DFT results

K2NbBr4F2 (C2/m); GGA-PBEsol; magnitude of the largest tight-binding hopping matrix element of the frontier d bands 0.061 eV; energy spread of the frontier d-orbital levels 0.00 eV; bandwidth W of the frontier d band 0.53 eV; dimensionality of the network of ions linked by large transfer integrals 2
MgBiS2Br (C2/m); r²SCAN; mean atomic volume 24 Å³ per atom
Sn2PdCa5 (Fmmm); r²SCAN; theoretical density 3.78 g/cm³; formation energy with respect to competing phases 53 meV/atom; atomisation energy per atom 3.32 eV per atom; N(E_F) 0.48 per eV per atom
MgBaTe2 (R-3m); GGA-PBE; computed band gap 1.5 eV
MnFeF8 (Imm2); r2SCAN+U; energy of the lowest non-ferromagnetic order relative to the ferromagnetic state -12 meV per magnetic atom
RhCo3Fe3As (R-3m); r²SCAN; mean atomic volume 12 Å³ per atom
ReOs2O6 (P2_1/c); r²SCAN; largest atomic magnetic moment 1.01 μB; magnetization 0.00 T; abs((N_↑ − N_↓)/(N_↑ + N_↓)) at E_F 0.0 %; energy of the lowest non-ferromagnetic order relative to the ferromagnetic state -23 meV per magnetic atom
LiSiBO4 (P1); r²SCAN; magnetic moment 0.0 μB per atom
rutile-type VF2; r2SCAN+U; theoretical density 3.94 g/cm³; vs observed: density = 3960 kg/m³ (tetragonal)
Na2Li2PbO4 (C2); r²SCAN; mean atomic volume 11 Å³ per atom
TiCoBe2 (F-43m); r²SCAN; magnetic moment 0.0 μB per atom
NbRbO3 (P4mm); HSE; computed smallest valence-to-conduction band separation at the same k-point 3.74 eV
Sr4As2O (I4/mmm); HSE; computed band gap 1.8 eV
HgCr2O4 (Fd-3m); GGA-PBE; bulk modulus B 158 GPa
V5Al3Co2O20 (Cmcm); r²SCAN; formation enthalpy -2.5 eV per atom
CsCl (P-6m2); HSE; computed band gap 6.2 eV; vs observed: CsCl (CsCl type, Pm-3m): band gap = 8.3 eV (mostly low-temperature values)